When diffusion of the pair of substitutional Ti and a vacancy on Al sites along the Σ5 (310)[001] symmetric tilt grain boundary in L12 Al3Sc is calculated with RPBE (remark: not checked against measurements; not relaxed in its magnetic state), the defect formation energy at the boundary minus that of the same defect in bulk Al3Sc is -2.13 eV.